Simulation summary

Formula & Symmetry & Theory & Average volume per atom [Å³/atom] \\
\hline
TaIr$_{2}$Cu & #139 & BLYP & 15.5 \\